{"compound": "Pt4Ge4TeS3", "space_group": "R3", "method": "DFT (PBEsol)", "remark": "doubtful", "static dielectric constant": 28.5}
{"compound": "MgCd₅S₂Te₄", "space_group": "P3m1, #156", "method": "r2SCAN meta-GGA", "remark": "without LO-TO splitting", "ω_max(Γ) [1/cm]": 363}
{"compound": "Cu₂Te₂S", "space_group": "C2/m, #12", "method": "r2SCAN+SOC", "density of states N(E) averaged over approximately E_F ± 0.2 eV [states/eV per atom]": 0.442}
{"compound": "Rb₃BAs₂", "space_group": "C2/c, #15", "system": "P = 3 GPa", "method": "evGW@r2SCAN", "calculated direct gap E_g,dir [eV]": 3.269}
{"compound": "CrFe₂Pd₂", "space_group": "I4/mmm, #139", "system": "P = 3 GPa", "method": "r2SCAN meta-GGA", "remark": "doubtful", "net magnetization [μ_B/atom]": 0.60}
{"compound": "WIn₂AsO₈", "space_group": "Cmmm, #65", "system": "keeping the WIn₂SbO₈ lattice", "method": "TPSS", "density of states N(E) averaged over approximately E_F ± 0.4 eV [states/eV per atom]": 0.105}
{"compound": "Zn₄AlGa₃O₁₀", "space_group": "Fmm2, #42", "method": "DFT (PBEsol)", "remark": "without LO-TO splitting", "ω_max(Γ) [1/cm]": 763}
{"compound": "PbSnSSe", "space_group": "R-3m", "system": "-3% biaxial strain in the (0001) plane", "method": "PET-MAD-S 1.6 (machine-learned potential)", "strain energy E_s [meV atom⁻¹]": 9.989, "⟨σ_∥⟩ (tension positive) [GPa]": -1.974}
{"compound": "NaRb₂N", "space_group": "C2, #5", "method": "WC", "polycrystalline shear modulus in the Voigt-Reuss-Hill approximation [GPa]": 5.67, "E_VRH [GPa]": 15.21, "Voigt-Reuss-Hill Poisson ratio ν_VRH": 0.342, "longitudinal sound velocity v_l (polycrystalline) [km/s]": 2.838, "aggregate shear-wave velocity V_S [km/s]": 1.389, "θ_D^el [K]": 150.5}
{"compound": "Zr₃TiBi₂P₂", "space_group": "P3m1, #156", "method": "r2SCAN-L", "density of states N(E) averaged over approximately E_F ± 0.2 eV [states/eV per atom]": 0.342}
{"compound": "Cu₃In₂AlO₆", "space_group": "C2/m, #12", "method": "r2SCAN meta-GGA", "remark": "doubtful", "directionally averaged lattice thermal conductivity κ_L at 300 K [W m⁻¹ K⁻¹]": 19.20, "lattice thermal conductivity (κ_xx + κ_yy + κ_zz)/3 at 300 K with one isotope per element [W m⁻¹ K⁻¹]": 19.41}
{"compound": "Ti₄Rh₃Au₅", "space_group": "C2/m, #12", "method": "r2SCAN meta-GGA", "average distance d_avg from Rh to the 12 nearest atoms [angstrom]": 2.775, "average distance d_avg from Au to the 12 nearest atoms [angstrom]": 2.833}